Simulation summary

| compound | case | functional | remark | Si_Ru–V_Ru pair migration barrier along [2-1-10] [eV] | Si_Ru–V_Ru pair migration barrier along [01-10] [eV] | E_m^[2-1-10] (Si interstitial/interstitialcy) [eV] | E_m^[01-10] (Si interstitial/interstitialcy) [eV] |
|---|---|---|---|---|---|---|---|
| Si diffusion along the coincidence interface of Ru(0001) with Si-terminated 3C-SiC(111) | surface cell ratio 4:3, misorientation 30°, ε1 = 1.4% and ε2 = 1.4% in SiC | PBEsol | the same calculation in r2SCAN missed its lab check; an idealized interface | 1.37 | 1.37 | 1.33 | 1.33 |